Calculated properties

Al_N substitutional defect in the TiN(001)/m-ZrO2(010)/TiN(001) heterostructure with 5.5 O/nm² in excess, 2.0 Å from the outer electrode plane, interface 1, nearest neighbours 5 Ti, 9.2×10¹³ per cm² by PBEsol (remark: one site in one model; the defect moves or rebonds away from this site; includes another atom's leaving its site; not checked against measurements) -> formation energy at the electrode's Fermi level (against fcc Al and N2 molecules) -3.04 eV